DFT results

r2SCAN run on Al8As7Sb (Pm), -1% biaxial strain in the (001) plane finished: computed electronic band gap = 1.6 eV
PBE run on hexagonal zinc metatitanate finished: computed electronic band gap = 3.0 eV; vs experimental value: band gap 3.06 eV
GW (G0W0@PBEsol) run on ordered Sc0.5Al0.5N (#187) finished: computed electronic band gap = 2.7 eV
RPBE run on ordered Hf0.5Zr0.5O2 (#115) (remark: doubtful: it includes the strain energy of another functional's geometry) finished: E_f = -3.3 eV per atom
rev-vdW-DF2 run on MoReSn2Te8 (#156) finished: volume per atom = 28 Å3/atom
MACE-MPA-0 (machine-learned potential) run on Al2GaBAs4 (#111), under biaxial strain of -1.2% in the (001) plane finished: volume per atom = 21 Å3/atom
HSE03 run on ZrPtS4 (#10), +3% axial strain in the [010] direction finished: computed direct band gap = 1.517 eV
PBE run on In2GeSiO7 (#12), ordered C2/m structure with 0% unlike-atom pairs finished: energy relative to the Cm ordering = 2.099 meV per atom